DFT results

Compound  Symmetry  System  Functional  Remark  Result
slab model of the orthorhombic Pbcn HfO₂ (110) surface (free-standing, 4 cation layers)  -  indexed on a 4.9 × 5.7 × 5.2 Å cell, with 2 H2O taken up on each face per 39 Å² cell  r2SCAN+rVV10  not checked against measurements  surface stress σs parallel to the 5.20 Å side of the cell (+ tensile, − compressive) -0.37 N/m; surface stress component perpendicular to the 5.20 Å axis (positive in tension) 0.34 N/m; shear surface stress along the 5.20 Å cell edge (absolute value) 0.02 N/m
F_O at the 180° domain wall parallel to (100) in the tetragonal phase of PbTiO₃  -  with a and b clamped to SrTiO3, charge +1, defect at (0.5, 0.5, 0) of the non-polar parent's cell, one defect per 65 Å² of wall, wall moving held flat  HSE06 on r2SCAN+rVV10 geometries  not checked against measurements; uncorrected for its images' field, which can attract the wall; may not be converged with the cell's length  energy barrier for the domain wall to step through the defect in the easier direction 0.210 eV; migration barrier for the domain-wall step through the defect, harder direction 0.211 eV; overall barrier to wall passage through the defect, lower-barrier direction 0.582 eV; highest overall energy barrier for domain-wall motion past the defect in the harder direction 0.583 eV
Ta(110) with 3.3×10¹⁴ Cl/cm² on its terrace  -  etch step *TaCl3 + *Cl → TaCl4(g) (the Ta is an adatom, and takes Cl from the terrace), 1.23 nm² cell  transition-state theory on r2SCAN+rVV10  not checked against measurements; a structure isn't fully relaxed; its electronic state is in doubt; the products lie above the transition state  log10 of the first-order rate constant k (s⁻¹) for crossing the barrier at 25 °C -2.8; log10 of the first-order rate constant k (s⁻¹) for crossing the barrier at 250 °C 4.0; log10 of the first-order rate constant k (s⁻¹) for crossing the barrier at 600 °C 7.7
Mo  Im-3m, cubic  -  RPBE + Boltzmann transport  -  resistivity due to electron-phonon scattering at 295 K 5.80 uOhm cm; resistivity due to electron-phonon scattering at 373 K 7.56 uOhm cm; resistivity due to electron-phonon scattering at 673 K 14.2 uOhm cm
one Ru atom filling a single Sc vacancy 4.9 Å beneath the Al/Sc-terminated (111) facet of Al₃Sc  -  -  RPBE on rescaled rev-vdW-DF2 geometries  the same calculation in rev-vdW-DF2 missed its lab check on pure metals  substitution energy E_sub (Ru on the Sc site, elemental solid reference states) 1.38 eV
Al-substituted Pbca ZrO₂ (antipolar orthorhombic), Al/(all cations) = 6.25%, compensating O vacancy site fraction = 1.56%  -  clamped to the polar phase's (111) plane at +3% biaxial strain, in its own lowest orientation, one quasi-random Zr30Al2O63 cell  GGA-PBEsol  not checked against measurements  energy relative to the monoclinic film 68.4 meV per formula unit
gaseous Rh(C5Me5)  -  name: (pentamethylcyclopentadienyl)rhodium  r2SCAN-D4//ωB97X-D3(BJ)  the singlet is spin-contaminated, so the true gap is probably about twice this  singlet–triplet electronic energy gap (ES − ET) 0.21 eV
amorphous InGaZnO4 of low density (5.24 g/cm³)  -  O atom (bonded to 2 In, 1 Ga and 1 Zn; to 2 In and 1 Ga without the defect; 3.64 Å from the defect) at an O vacancy holding two H (charge +2; as one H on metal and a hydroxyl; the missing O was bonded to 2 Ga and 2 Zn; nearest metals Ga at 1.8 Å, Ga at 1.9 Å, Zn at 2.6 Å, Zn at 3.4 Å and Zn at 3.6 Å)  r²SCAN  not checked against measurements; a learned potential made the glass; includes a lasting rearrangement of the glass; without the cell's charged background, about 0.2 eV higher per unit of positive charge; with the core hole its sign may differ  ΔEB(O 1s, initial state) with respect to the pristine-film O average -0.31 eV; initial-state contribution to the O 1s binding energy shift, referenced to the same atom with no defect present 0.19 eV